r²SCAN+rVV10 predicts that an isolated slab with 4 metal-atom layers built from bulk ferroelectric Pca21 ZrO2 in the (100) orientation (polarization along c, fluorine substituted for oxygen 2:1 on both surfaces, 2 O replaced per surface per 26 Å² cell) (remark: not checked against measurements; the k-mesh can miss a band edge) has an electron affinity (from the bulk band edge, mean of both faces) of 5.00 eV.